| compound | symmetry | system | functional | remark | net spin moment [μB/atom] |
|---|---|---|---|---|---|
| monoclinic Fe$_{3}$MnB$_{4}$ | Pc | - | PBEsol | - | 0.75 |
| cubic CmCd$_{3}$O$_{4}$ | Pm$\bar{3}$m | - | HSE06 | - | 0.88 |
| tetragonal Ga$_{2}$PdMn(110) slab | P4/mmm | 7.9 Å film | HSE06 | - | 0.91 |
| monoclinic Ti$_{2}$CoSe$_{4}$ | C2/m | - | PBEsol | - | 0.06 |
| Au$_{2}$Ni | - | (001) thin film, about 13 Å thick, with Pd for the outermost Au | LDA | - | 0.19 |
| monoclinic GaMoO$_{3}$(110) slab | C2/c | 13.4 Å film | HSE06 | not the ground state | 0.40 |
| tetragonal CuAgAsO$_{4}$ | I$\bar{4}$ | - | LDA | - | 0.12 |
| tetragonal Cr$_{2}$La$_{2}$CSi$_{2}$(100) slab | I4/mmm | 9.9 Å film | PBEsol | - | 0.23 |
| orthorhombic Co$_{3}$Si(010) slab | Cmcm | 3.7 Å film | PBEsol | doubtful | 1.02 |
| monoclinic Pt$_{2}$RhCoFe$_{8}$ | C2/m | - | PBEsol | - | 2.12 |
| monoclinic Pt$_{3}$V$_{2}$S$_{3}$Se$_{7}$ | Cm | 2D sheet, 1 layer | r2SCAN+D3(BJ)-ATM | - | 0.13 |
| CrRh4 | I4/m | - | rVV10 | - | 0.25 |
| MnAsSe | P21/c | - | PBEsol | - | 0.33 |
| CrPt5 | - | (010) film, about 12 Å thick | r2SCAN | - | 0.51 |
| tetragonal ZnNi$_{2}$Co(100) slab | I4/mmm | 3.5 Å film | HSE06 | doubtful: the cells may be in different spin or electronic states, so their differences needn't come from the stated change | 0.89 |
| orthorhombic Cr$_{2}$Se$_{2}$ClI | Pmm2 | 2D sheet, 2 layers | HSEsol | - | 1.00 |